Computed values

Formula	Case	Functional	Remark	Result
ZrO$_{2}$:Ti (Pca2₁, Ti on 6.25% of cation sites)	(001) thin film under -1% epitaxial strain, equal biaxial, one Zr$_{30}$Ti$_{2}$O$_{64}$ SQS supercell, single-domain, Cartesian 1 along the longest lattice vector of the polar cell, 3 along +P with fluorite as the zero of polarization	LDA	not checked against measurements	clamped-film piezoelectric coefficient d$_{33}$,f along the film normal -3.98 pm/V
polar o-Hf$_{0.5}$Zr$_{0.5}$O$_{2}$ with 6.25% of the cations replaced by Ca and 3.12% of the O sites left vacant as compensation	(001) thin film under 0% epitaxial strain, equal biaxial, one Hf$_{15}$Zr$_{15}$Ca$_{2}$O$_{62}$ SQS supercell, single-domain, Cartesian 1 along the longest lattice vector of the polar cell, 3 along +P with fluorite as the zero of polarization	LDA	not checked against measurements	clamped-film piezoelectric coefficient d$_{33}$,f along the film normal -3.44 pm/V
wurtzite-type AlN with yttrium substituted on 8.33% of the cation sites	(0001) growth plane, 0% biaxial strain, one quasi-random Al$_{44}$Y$_{4}$N$_{48}$ simulation cell, free of domain walls	r2SCAN+rVV10	this method missed its lab check	clamped-film piezoelectric coefficient d$_{33}$,f along the film normal 5.20 pm/V
polar orthorhombic (Pca21) Hf0.5Zr0.5O2 with La on 6.25% of the cation sites and compensating vacancies on 1.56% of the O sites	(001) film at -1% biaxial strain, one quasi-random Hf15Zr15La2O63 cell, single domain, axis 1 the long one and 3 along the polarization as counted from fluorite	LDA	not checked against measurements	clamped-film piezoelectric coefficient d$_{33}$,f along the film normal -3.96 pm/V
ferroelectric orthorhombic (Pca2_1) Hf$_{0.5}$Zr$_{0.5}$O$_{2}$ with 3.12% uncompensated oxygen vacancies (per O site)	(001) thin film under +2% epitaxial strain, equal biaxial, one Hf$_{16}$Zr$_{16}$O$_{62}$ SQS supercell, single-domain, Cartesian 1 along the longest lattice vector of the polar cell, 3 along +P with fluorite as the zero of polarization	PBEsol	not checked against measurements	clamped-film piezoelectric coefficient d$_{33}$,f along the film normal -7.82 pm/V
wurtzite-type GaN with scandium substituted on 50% of the cation sites	(0001) growth plane, -3% biaxial strain, one quasi-random Ga$_{24}$Sc$_{24}$N$_{48}$ simulation cell, free of domain walls	PBEsol	the same calculation in r2SCAN+rVV10 missed its lab check	clamped-film piezoelectric coefficient d$_{33}$,f along the film normal 5.94 pm/V
polar orthorhombic (Pca21) Hf0.5Zr0.5O2 with Mg on 3.12% of the cation sites and compensating vacancies on 1.56% of the O sites	(001) film at +2% biaxial strain, one quasi-random Zr16Hf15MgO63 cell, single domain, axis 1 the long one and 3 along the polarization as counted from fluorite	r2SCAN+rVV10	not checked against measurements	clamped-film piezoelectric coefficient d$_{33}$,f along the film normal -5.59 pm/V
polar o-ZrO$_{2}$ with 3.12% of the cations replaced by Be and 1.56% of the O sites left vacant as compensation	cell and ions relaxed to zero stress, single Zr$_{31}$BeO$_{63}$ SQS cell, single-domain state, 1 along the long axis, 3 along P measured from the fluorite phase	PBEsol	not checked against measurements	d33,f piezo coefficient of a clamped thin film (c-axis direction) -12.20 pm/V
Hf$_{0.5}$Zr$_{0.5}$O$_{2}$:Si (Pca2₁, Si on 6.25% of cation sites)	(111) thin film under -1% epitaxial strain, equal biaxial, one Hf$_{15}$Zr$_{15}$Si$_{2}$O$_{64}$ SQS supercell, single-domain, Cartesian 1 along the longest lattice vector of the polar cell, 3 along +P with fluorite as the zero of polarization	r²SCAN	not checked against measurements	clamped-film piezoelectric coefficient d$_{33}$,f along the film normal -8.45 pm/V
wurtzite AlN with Lu on 16.7% of the cation sites	(0001) film at +3% biaxial strain, one quasi-random Al40Lu8N48 cell, single domain	r2SCAN+rVV10	this method missed its lab check	clamped-film piezoelectric coefficient d$_{33}$,f along the film normal 11.22 pm/V
wurtzite-type GaN with indium substituted on 16.7% of the cation sites	(0001) growth plane, +1% biaxial strain, one quasi-random Ga$_{40}$In$_{8}$N$_{48}$ simulation cell, free of domain walls	PBEsol	the same calculation in r2SCAN+rVV10 missed its lab check	clamped-film piezoelectric coefficient d$_{33}$,f along the film normal 2.95 pm/V
Zn-Si co-doped wurtzite AlN with 16.7% Zn and 16.7% Si on the cation sites	(0001) growth plane, +2% biaxial strain, one quasi-random Al$_{32}$Zn$_{8}$Si$_{8}$N$_{48}$ simulation cell, free of domain walls	r2SCAN+rVV10	this method missed its lab check	clamped-film piezoelectric coefficient d$_{33}$,f along the film normal 4.60 pm/V
Mg-Si co-doped wurtzite AlN with 8.33% Mg and 8.33% Si on the cation sites	(0001) growth plane, -1% biaxial strain, one quasi-random Al$_{40}$Mg$_{4}$Si$_{4}$N$_{48}$ simulation cell, free of domain walls	r²SCAN	the same calculation in r2SCAN+rVV10 missed its lab check	clamped-film piezoelectric coefficient d$_{33}$,f along the film normal 3.23 pm/V
polar o-Hf$_{0.5}$Zr$_{0.5}$O$_{2}$ with 6.25% of the cations replaced by Ga and 1.56% of the O sites left vacant as compensation	(111) thin film under +2% epitaxial strain, equal biaxial, one Hf$_{15}$Zr$_{15}$Ga$_{2}$O$_{63}$ SQS supercell, single-domain, Cartesian 1 along the longest lattice vector of the polar cell, 3 along +P with fluorite as the zero of polarization	r²SCAN	not checked against measurements; functionals disagree widely	clamped-film piezoelectric coefficient d$_{33}$,f along the film normal 3.35 pm/V
Mg-Hf co-doped wurtzite AlN with 16.7% Mg and 16.7% Hf on the cation sites	(0001) growth plane, +3% biaxial strain, one quasi-random Al$_{32}$Mg$_{8}$Hf$_{8}$N$_{48}$ simulation cell, free of domain walls	r2SCAN+rVV10	this method missed its lab check	clamped-film piezoelectric coefficient d$_{33}$,f along the film normal 23.07 pm/V
polar o-ZrO$_{2}$ with 6.25% of the cations replaced by Y and 1.56% of the O sites left vacant as compensation	(111) thin film under +1% epitaxial strain, equal biaxial, one Zr$_{30}$Y$_{2}$O$_{63}$ SQS supercell, single-domain, Cartesian 1 along the longest lattice vector of the polar cell, 3 along +P with fluorite as the zero of polarization	r2SCAN+rVV10	not checked against measurements	clamped-film piezoelectric coefficient d$_{33}$,f along the film normal -0.64 pm/V
Ca-Zr co-doped wurtzite AlN with 8.33% Ca and 8.33% Zr on the cation sites	(0001) growth plane, 0% biaxial strain, one quasi-random Al$_{40}$Ca$_{4}$Zr$_{4}$N$_{48}$ simulation cell, free of domain walls	r2SCAN+rVV10	this method missed its lab check	clamped-film piezoelectric coefficient d$_{33}$,f along the film normal 6.02 pm/V
polar o-HfO$_{2}$ with 12.5% of the cations replaced by Sc and 3.12% of the O sites left vacant as compensation	(111) thin film under 0% epitaxial strain, equal biaxial, one Hf$_{28}$Sc$_{4}$O$_{62}$ SQS supercell, single-domain, Cartesian 1 along the longest lattice vector of the polar cell, 3 along +P with fluorite as the zero of polarization	r2SCAN+rVV10	not checked against measurements	clamped-film piezoelectric coefficient d$_{33}$,f along the film normal -1.83 pm/V
Hf$_{0.5}$Zr$_{0.5}$O$_{2}$ (Pca2₁)	(111) thin film under +3% epitaxial strain, equal biaxial, one Hf$_{16}$Zr$_{16}$O$_{64}$ SQS supercell, single-domain, Cartesian 1 along the longest lattice vector of the polar cell, 3 along +P with fluorite as the zero of polarization	r2SCAN+rVV10	not checked against measurements	clamped-film piezoelectric coefficient d$_{33}$,f along the film normal -0.36 pm/V
wurtzite-type GaN with lanthanum substituted on 41.7% of the cation sites	σ = 0, monodomain, single SQS configuration, Ga$_{28}$La$_{20}$N$_{48}$	PBEsol	the same calculation in r2SCAN+rVV10 missed its lab check	d33,f piezo coefficient of a clamped thin film (c-axis direction) 8.07 pm/V
ferroelectric orthorhombic (Pca2_1) HfO$_{2}$ with 3.12% uncompensated oxygen vacancies (per O site)	(001) layer strained -2% along both in-plane axes, Hf$_{32}$O$_{62}$ cell, single ferroelectric domain, long axis labeled 1, polarized along axis 3 relative to the fluorite structure	r²SCAN	not checked against measurements	clamped-film piezoelectric coefficient d$_{33}$,f along the film normal -2.24 pm/V
wurtzite AlN with Zn on 16.7% of the cation sites and Hf on 16.7% of the cation sites	(0001) film at -3% biaxial strain, one quasi-random Al32Zn8Hf8N48 cell, single domain	LDA	the same calculation in r2SCAN+rVV10 missed its lab check	clamped-film piezoelectric coefficient d$_{33}$,f along the film normal 4.79 pm/V
Mg-Hf co-doped wurtzite GaN with 8.33% Mg and 8.33% Hf on the cation sites	(0001) growth plane, +2% biaxial strain, one quasi-random Ga$_{40}$Mg$_{4}$Hf$_{4}$N$_{48}$ simulation cell, free of domain walls	r²SCAN	the same calculation in r2SCAN+rVV10 missed its lab check	clamped-film piezoelectric coefficient d$_{33}$,f along the film normal 5.34 pm/V
wurtzite AlN with Ca on 16.7% of the cation sites and Zr on 16.7% of the cation sites	(0001) film at -3% biaxial strain, one quasi-random Al32Ca8Zr8N48 cell, single domain	r²SCAN	the same calculation in r2SCAN+rVV10 missed its lab check	clamped-film piezoelectric coefficient d$_{33}$,f along the film normal 3.58 pm/V